Crystal & Space group & Case & Theory & Remark & Result \\
\hline
CoGa$_5$ & I4/mcm & - & HSE06 hybrid DFT & - & density of states within about 0.4 eV of the Fermi level 0.256 states/eV per atom \\
RhPdGa & I4mm & Cd substituting for Pd, 1 in 9 & HSE06 hybrid DFT & - & density of states within about 0.4 eV of the Fermi level 0.394 states/eV per atom \\
TaNbW2S8 & P-6m2 & - & optB88-vdW & - & density of states within about 0.4 eV of the Fermi level 0.361 states/eV per atom \\
BaPdAgSb$_2$ & P4/nmm & - & OFR2 & - & density of states within about 0.4 eV of the Fermi level 0.383 states/eV per atom \\
Zr6AuBi2 & P31m & Nb substituting for Zr (11-fold site), 1 in 18 & r2SCAN meta-GGA & - & density of states within about 0.4 eV of the Fermi level 0.640 states/eV per atom \\
VMo2TaS8 & Pmm2 & - & r²SCAN+D3(BJ) & - & density of states within about 0.4 eV of the Fermi level 0.470 states/eV per atom \\
GaGe$_2$Sb & I$\bar{4}$2d & - & SG4 & - & density of states within about 0.4 eV of the Fermi level 0.075 states/eV per atom \\
AgSn$_2$GeAs$_4$ & I$\bar{4}$2m & $\mathrm{Ge_{Sn}}$[0], 32-atom cell & AM05 & - & density of states within about 0.4 eV of the Fermi level 0.331 states/eV per atom \\
permingeatite (Cu$_3$SbSe$_4$) & - & - & r²SCAN+D3(BJ) & - & density of states within about 0.4 eV of the Fermi level 0.317 states/eV per atom \\
VNi$_2$Zn & P4/mmm & $\mathrm{Al_{Zn}}$, 1 in 8 & HSE06 hybrid DFT & - & density of states within about 0.4 eV of the Fermi level 0.449 states/eV per atom \\
PbRu$_2$ZrO$_6$ & R3 & $\mathrm{Ga_{Pb}}$, 1 in 4 & DFT (PBEsol) & - & density of states within about 0.4 eV of the Fermi level 0.566 states/eV per atom; spin polarisation near the Fermi level -26.75 %; net spin moment of the cell 6.154 μB; largest spin moment on one atom 0.694 μB \\
Ti$_4$Co$_7$Ge$_3$Si$_3$ & R3m & $\mathrm{V_{Ti}}$[0] (12-fold site), 34-atom cell & MS0 & - & density of states within about 0.4 eV of the Fermi level 0.486 states/eV per atom \\
Hf$_2$Zr$_2$N$_3$ & P$\bar{1}$ & $\mathrm{V_{Zr}}$[0], 28-atom cell & BEEF-vdW & - & density of states within about 0.4 eV of the Fermi level 0.351 states/eV per atom \\
CsCl-type RhIn & Pm-3m & Si substituting for Rh, 1 in 16 & SG4 & - & density of states within about 0.4 eV of the Fermi level 0.480 states/eV per atom \\
HfCoIn$_5$ & P4/mmm & $\mathrm{Co_{In}}$[0] (12-fold site), 28-atom cell & HSE06 hybrid DFT & - & density of states within about 0.4 eV of the Fermi level 0.322 states/eV per atom; spin polarisation near the Fermi level -1.70 %; net spin moment of the cell 5.749 μB; largest spin moment on one atom 1.966 μB \\
HfTa$_3$V$_4$C$_8$ & Pm & $\mathrm{Nb_{V}}$ (site 2 of 4), 1 in 8 & DFT (PBEsol) & - & density of states within about 0.4 eV of the Fermi level 0.409 states/eV per atom \\
Ba$_2$ScP$_2$ & C2/c & $\mathrm{As_{P}}$, 1 in 12 & HSE06 hybrid DFT & - & density of states within about 0.4 eV of the Fermi level 0.533 states/eV per atom \\
YB$_4$ (yttrium tetraboride) & P4/mbm & $\mathrm{Ta_{Y}}$, 1 in 8 & HSE06 hybrid DFT & - & density of states within about 0.4 eV of the Fermi level 0.102 states/eV per atom \\
Ba$_2$Au$_3$ & R$\bar{3}$m & $\mathrm{O_{i}}$[0], 35-atom cell & r2SCAN meta-GGA & - & density of states within about 0.4 eV of the Fermi level 0.463 states/eV per atom \\
Si$_4$C & Imm2 & - & r²SCAN+SOC & - & density of states within about 0.4 eV of the Fermi level 0.054 states/eV per atom \\
Mg$_{14}$NiSn & Amm2 & - & BLYP & - & density of states within about 0.4 eV of the Fermi level 0.402 states/eV per atom \\
TaSi2 & P3212 & Pd substituting for Ta, 1 in 9 & r²SCAN+SOC & doubtful: the average over energy may be far from the value at the Fermi level itself, and can even change the other way & density of states within about 0.4 eV of the Fermi level 0.283 states/eV per atom \\
VTaC$_2$ & C2/m & - & HSE06 hybrid DFT & - & density of states within about 0.4 eV of the Fermi level 0.332 states/eV per atom \\
ordered Zr$_{0.75}$Ti$_{0.25}$N & I4/mmm & $\mathrm{V_{N}}$[0] (next to 1 Ti and 5 Zr), 32-atom cell & HSE06 hybrid DFT & - & density of states within about 0.4 eV of the Fermi level 0.312 states/eV per atom \\